compound, symmetry, case, method, remark, principal ¹⁷O hyperfine value (smallest in size) [MHz], principal ¹⁷O hyperfine value (middle in size) [MHz], principal ¹⁷O hyperfine value (largest in size) [MHz], core-polarization part of the isotropic ¹⁷O hyperfine coupling [MHz]
MgO, -, "Ti_{Mg}-V_{Mg} pair, charge -2, spin 1, about C2v symmetry, nucleus: O with 4 Mg at 1.98 to 2.06 Å and 1 Ti at 2.09 Å, 2.09 Å from the atom with the most spin, mean of 2 alike", hybrid DFT (HSE06), -, -2.54, 3.80, 4.77, 0.61
baddeleyite (ZrO2), -, "Ga_{Zr}-V_{O} pair, charge -2, spin 1/2, on the O site with 3 Zr at a mean 2.09 Å, about C1 symmetry, nucleus: O with 4 Zr at 2.15 to 2.27 Å, 3.98 Å from the atom with the most spin", hybrid DFT (HSE06), -, 0.47, 0.65, -6.92, 1.62
HfZrO4, Pc, "Ti on Hf's site next to Y on Hf's site, polar orthorhombic phase, Hf and Zr in alternate (001) planes, charge 0, spin 1/2, about C1 symmetry, nucleus: O with 1 Hf at 2.13 Å, 1 Ti at 2.14 Å, 1 O at 2.26 Å and 1 Zr at 2.27 Å, with the most spin", hybrid DFT (HSE06), "a lower, rearranged state exists", 33.5, 35.8, -253, 83.1
monoclinic HfO2, P2_1/c, "La_{Hf}-Zr_{Hf} pair, charge 0, spin 1/2, about C1 symmetry, nucleus: O with 1 O at 2.09 Å and 4 Hf at 2.19 to 2.46 Å, 2.09 Å from the atom with the most spin", hybrid DFT (HSE06), -, -2.09, -3.13, -223, 62.8
α-quartz SiO2, P3_221, "N_{O}-Li_{i} pair, charge +1, spin 1/2, about C1 symmetry, nucleus: O with 2 Si at 1.59 to 1.62 Å, 2.75 Å from the atom with the most spin", hybrid DFT (HSE06), -, 4.08, 4.14, -11.1, 3.98
hafnon (HfSiO4), -, "Al_{Si}-Ti_{Hf} pair, charge +1, spin 1, about C1 symmetry, nucleus: O with 1 Al at 1.76 Å, 1 Ti at 1.95 Å and 1 Hf at 2.81 Å, 2.89 Å from the atom with the most spin", hybrid DFT (HSE06), -, 15.3, 19.1, -128, 43.2
cubic Y2O3, Ia-3, "N on O's site next to interstitial H, charge +1, spin 1/2, about C1 symmetry, nucleus: O with 4 Y at 2.30 to 2.34 Å, 2.72 Å from the atom with the most spin", hybrid DFT (HSE06), this charge is never the stable one, -0.72, -0.96, -59.1, 16.7